Calculated properties

Co4Ir5 (space group Immm, orthorhombic) by r2SCAN meta-GGA → net moment 0.00 μB/atom